Nb₂S₂TeSe, atomically thin sheet by DFT (LDA) (remark: doubtful: it includes the strain energy of another functional's geometry) -> energy of mixing from NbSSe and NbSTe as such sheets 5.777 meV/atom